{"formula": "hydroxylated m-ZrO2(-111) at a bridging OH coverage of 4.5 nm⁻²", "case": "surface O atom (bonded to H and Zr, and to C of the adsorbate; donating an H bond to O; 0.5 Å above the adsorbate-free surface's top heavy atom) beside intact adsorbed acetone, coverage 0.75 per nm²", "xc": "PBEsol ΔSCF on r²SCAN+rVV10 geometries", "remark": "its lab check passed, but had no case like this; a bond of the surface opens", "O 1s binding energy (referenced to the vacuum level of the adsorbate-free surface, calibrated to one measured line) [eV]": 537.18, "XPS chemical shift of O 1s from the substrate component [eV]": 2.35}
{"formula": "(2×2)-O/Ru(0001) (0.25 ML, hcp hollow)", "case": "surface O atom (bonded to Ru, and to Si of the adsorbate; 0.8 Å above the adsorbate-free surface's top heavy atom) beside reacted SiH2(NHtBu)2 (split into C8H20N2Si (on O and Ru) and 2 × H (on Ru)), coverage 0.57 per nm²", "xc": "RPBE ΔSCF on r²SCAN+rVV10 geometries", "remark": "its lab check passed, but had no case like this; other products may be lower", "O 1s BE (vs. EF, one-point calibration to experiment) [eV]": 529.30}
{"formula": "pristine (101) facet of anatase TiO2", "case": "surface O atom (bonded to 2 Ti, and to Ga of the adsorbate; level with the adsorbate-free surface's top heavy atom) beside intact adsorbed GaMe3, coverage 0.86 per nm²", "xc": "PBEsol ΔSCF on r²SCAN+rVV10 geometries", "remark": "its lab check passed, but had no case like this", "O 1s binding energy (referenced to the vacuum level of the adsorbate-free surface, calibrated to one measured line) [eV]": 535.80, "XPS chemical shift of O 1s from the substrate component [eV]": 0.13}
{"formula": "hydroxylated β-Ga2O3(010) (5.8 terminal OH/nm², 5.8 bridging OH/nm²)", "case": "O atom (in CHO2; bonded to C; accepting an H bond from O) of reacted HCOOH (split into CHO2 (on Ga) and H (on O)), coverage 0.73 per nm²", "xc": "r²SCAN ΔSCF on r²SCAN+rVV10 geometries", "remark": "its lab check passed, but had no case like this; other products may be lower", "O 1s binding energy (referenced to the vacuum level of the adsorbate-free surface, calibrated to one measured line) [eV]": 537.15, "XPS chemical shift of O 1s from the substrate component [eV]": 1.41, "initial-state term of ΔEB(O 1s) relative to the substrate line [eV]": 0.33, "final-state term of ΔEB(O 1s) relative to the substrate peak [eV]": 1.08}